{"formula": "Mg2Ru7O18", "sg": "P-1", "xc": "DFT (r2SCAN)", "B/G": 2.01, "speed of longitudinal sound waves [km s⁻¹]": 6.08, "sound velocity v_T (shear mode) [km s⁻¹]": 3.33, "mean acoustic wave velocity [km s⁻¹]": 3.71, "Debye temperature θ_D [K]": 490, "κ_min [W/m-K]": 1.4}
{"formula": "PtSc6As2Se3", "sg": "No. 12", "xc": "DFT (r2SCAN)", "stiffness matrix element C46 [GPa]": -9.2}